{"formula": "Hf2 S4 Zn1", "sg": "Fd-3m, No. 227", "xc": "r2SCAN, from the optical spectrum", "conduction-electron plasma energy [eV]": 3.27}
{"formula": "Cu2 Li1 Si1", "sg": "Fm-3m, No. 225", "case": "wavelength: 633, thickness: 10", "xc": "PBEsol, from the optical spectrum", "conduction-electron plasma energy [eV]": 7.69}
{"formula": "Ge4 Mo3 N9", "sg": "P63/mmc, No. 194", "xc": "r2SCAN, from the optical spectrum", "conduction-electron plasma energy [eV]": 2.11}
{"formula": "Ga3 Ge1 Pt2", "sg": "Pnma, No. 62", "xc": "r2SCAN, from the optical spectrum", "conduction-electron plasma energy [eV]": 6.26}
{"formula": "La1 N2 Zr1", "sg": "Fd-3m, No. 227", "xc": "r2SCAN, from the optical spectrum", "conduction-electron plasma energy [eV]": 4.67}
{"formula": "Ge2 N8 Ti5", "sg": "R-3m, No. 166", "xc": "r2SCAN, from the optical spectrum", "conduction-electron plasma energy [eV]": 3.16}
{"formula": "C4 La1 Sr1", "sg": "I41/amd, No. 141", "xc": "r2SCAN, from the optical spectrum", "conduction-electron plasma energy [eV]": 3.45}
{"formula": "Al1 K6 O3", "sg": "P-1, No. 2", "xc": "r2SCAN, from the optical spectrum", "conduction-electron plasma energy [eV]": 2.41}
{"formula": "LiPo4Te3", "sg": "P3121", "case": "wavelength: 633, thickness: 10", "xc": "r2SCAN, from the optical spectrum", "conduction-electron plasma energy [eV]": 5.29}
{"formula": "Pb5 Pd2 Te2", "sg": "R-3m, No. 166", "xc": "r2SCAN, from the optical spectrum", "conduction-electron plasma energy [eV]": 4.28}
{"formula": "NiCu3Be4", "sg": "I4/mmm", "xc": "r2SCAN, from the optical spectrum", "conduction-electron plasma energy [eV]": 8.54}
{"formula": "Mg1 N3 Ta1 Ti1", "sg": "C2/m, No. 12", "xc": "r2SCAN, from the optical spectrum", "conduction-electron plasma energy [eV]": 4.82}
{"formula": "F1 Ge2 In2 O6", "sg": "Fd-3m, No. 227", "xc": "r2SCAN+rVV10, from the optical spectrum", "conduction-electron plasma energy [eV]": 1.83}
{"formula": "Bi1 O4 Sr2", "sg": "Pbam, No. 55", "xc": "r2SCAN, from the optical spectrum", "conduction-electron plasma energy [eV]": 1.74}
{"formula": "Ag1 Cu1 Ga1 Hg1 S4", "sg": "I-4, No. 82", "case": "wavelength: 1064, thickness: 10", "xc": "r2SCAN, from the optical spectrum", "conduction-electron plasma energy [eV]": 2.54}
{"formula": "Nd1 O6 Ta2", "sg": "Pmma, No. 51", "xc": "r2SCAN, from the optical spectrum", "conduction-electron plasma energy [eV]": 2.75}